free pair of neutral titanium and osmium atoms, pair energy minus the sum of the isolated-atom energies, lowest state found; scalar-relativistic r2SCAN (remark: not checked against measurements); interaction energy at a separation of 0.7 Å 664.2 eV; interaction energy at a separation of 0.8 Å 376.0 eV; interaction energy at a separation of 0.9 Å 216.7 eV
free pair of neutral copper and cadmium atoms, pair energy minus the sum of the isolated-atom energies, lowest state found; scalar-relativistic Hartree-Fock (remark: not checked against measurements); interaction energy at a separation of 2.2 Å 1.019 eV; interaction energy at a separation of 2.4 Å 0.482 eV
free pair of neutral beryllium and platinum atoms, pair energy minus the sum of the isolated-atom energies, lowest state found; scalar-relativistic Hartree-Fock (remark: not checked against measurements; lacks spin-orbit coupling, which matters here); interaction energy at a separation of 1.3 Å 7.584 eV; interaction energy at a separation of 1.4 Å 3.909 eV; interaction energy at a separation of 1.5 Å 1.632 eV; interaction energy at a separation of 1.6 Å 0.265 eV
an isolated pair of neutral Zn and Tc atoms, lowest electronic state found, relative to the separate atoms; scalar-relativistic LDA (remark: not checked against measurements); interaction energy at a separation of 0.7 Å 579.9 eV; interaction energy at a separation of 0.8 Å 339.0 eV; interaction energy at a separation of 0.9 Å 207.6 eV; interaction energy at a separation of 1 Å 130.1 eV; interaction energy at a separation of 1.1 Å 82.37 eV; interaction energy at a separation of 1.2 Å 52.46 eV
free pair of neutral technetium and iodine atoms, pair energy minus the sum of the isolated-atom energies, lowest state found; scalar-relativistic CCSD(T) (remark: not checked against measurements; less sure, as one determinant describes the pair poorly); interaction energy at a separation of 2.4 Å -2.212 eV
free pair of neutral nitrogen and cadmium atoms, pair energy minus the sum of the isolated-atom energies, lowest state found; scalar-relativistic LDA (remark: not checked against measurements); interaction energy at a separation of 1 Å 48.87 eV; interaction energy at a separation of 1.1 Å 30.45 eV; interaction energy at a separation of 1.2 Å 18.74 eV; interaction energy at a separation of 1.3 Å 11.25 eV; interaction energy at a separation of 1.4 Å 6.471 eV; interaction energy at a separation of 1.5 Å 3.483 eV
free pair of neutral calcium and cobalt atoms, pair energy minus the sum of the isolated-atom energies, lowest state found; scalar-relativistic CCSD(T) (remark: not checked against measurements); interaction energy at a separation of 0.2 Å 10133.9 eV; interaction energy at a separation of 0.25 Å 6271.6 eV; interaction energy at a separation of 0.3 Å 4025.6 eV; interaction energy at a separation of 0.35 Å 2696.6 eV; interaction energy at a separation of 0.4 Å 1887.9 eV; interaction energy at a separation of 0.45 Å 1375.2 eV
free pair of neutral sulfur and mercury atoms, pair energy minus the sum of the isolated-atom energies, lowest state found; scalar-relativistic Hartree-Fock (remark: not checked against measurements); interaction energy at a separation of 0.3 Å 7527.8 eV; interaction energy at a separation of 0.35 Å 5074.8 eV; interaction energy at a separation of 0.4 Å 3532.2 eV; interaction energy at a separation of 0.45 Å 2509.4 eV; interaction energy at a separation of 0.5 Å 1823.0 eV; interaction energy at a separation of 0.6 Å 1029.0 eV
an isolated pair of neutral Ar and Rb atoms, lowest electronic state found, relative to the separate atoms; scalar-relativistic MP2 (remark: not checked against measurements); interaction energy at a separation of 0.4 Å 2422.7 eV; interaction energy at a separation of 0.45 Å 1747.0 eV; interaction energy at a separation of 0.5 Å 1270.1 eV; interaction energy at a separation of 0.6 Å 729.6 eV; interaction energy at a separation of 0.7 Å 459.9 eV; interaction energy at a separation of 0.8 Å 305.9 eV
free pair of neutral nickel and krypton atoms, pair energy minus the sum of the isolated-atom energies, lowest state found; scalar-relativistic PBE0 (remark: not checked against measurements); interaction energy at a separation of 1.2 Å 40.87 eV; interaction energy at a separation of 1.3 Å 25.87 eV; interaction energy at a separation of 1.4 Å 16.31 eV; interaction energy at a separation of 1.5 Å 10.21 eV; interaction energy at a separation of 1.6 Å 6.376 eV; interaction energy at a separation of 1.8 Å 2.596 eV
an isolated pair of neutral Ni and Cs atoms, lowest electronic state found, relative to the separate atoms; scalar-relativistic Hartree-Fock (remark: not checked against measurements); interaction energy at a separation of 0.3 Å 9321.0 eV; interaction energy at a separation of 0.35 Å 6266.4 eV; interaction energy at a separation of 0.4 Å 4405.8 eV; interaction energy at a separation of 0.45 Å 3117.6 eV; interaction energy at a separation of 0.5 Å 2224.2 eV; interaction energy at a separation of 0.6 Å 1217.2 eV
an isolated pair of neutral I and Cs atoms, lowest electronic state found, relative to the separate atoms; scalar-relativistic CCSD(T) (remark: not checked against measurements); interaction energy at a separation of 0.8 Å 824.3 eV; interaction energy at a separation of 0.9 Å 534.8 eV; interaction energy at a separation of 1 Å 353.4 eV; interaction energy at a separation of 1.1 Å 241.0 eV; interaction energy at a separation of 1.2 Å 168.8 eV; interaction energy at a separation of 1.3 Å 120.6 eV
free pair of neutral sulfur and technetium atoms, pair energy minus the sum of the isolated-atom energies, lowest state found; scalar-relativistic r2SCAN (remark: not checked against measurements); interaction energy at a separation of 0.6 Å 727.8 eV; interaction energy at a separation of 0.7 Å 444.7 eV; interaction energy at a separation of 0.8 Å 277.6 eV
free pair of neutral beryllium and indium atoms, pair energy minus the sum of the isolated-atom energies, lowest state found; scalar-relativistic CCSD(T) (remark: not checked against measurements); interaction energy at a separation of 1.5 Å 6.579 eV; interaction energy at a separation of 1.6 Å 4.590 eV; interaction energy at a separation of 1.8 Å 2.132 eV; interaction energy at a separation of 2 Å 0.662 eV; interaction energy at a separation of 2.2 Å -0.037 eV; interaction energy at a separation of 2.4 Å -0.315 eV
free pair of neutral vanadium and silver atoms, pair energy minus the sum of the isolated-atom energies, lowest state found; scalar-relativistic Hartree-Fock (remark: not checked against measurements); interaction energy at a separation of 2 Å 2.641 eV; interaction energy at a separation of 2.2 Å 0.982 eV; interaction energy at a separation of 2.4 Å 0.147 eV
free pair of neutral manganese and tantalum atoms, pair energy minus the sum of the isolated-atom energies, lowest state found; scalar-relativistic ωB97M-V (remark: not checked against measurements; lacks spin-orbit coupling, which matters here); interaction energy at a separation of 1.6 Å 3.057 eV; interaction energy at a separation of 1.8 Å 0.810 eV; interaction energy at a separation of 2 Å 0.130 eV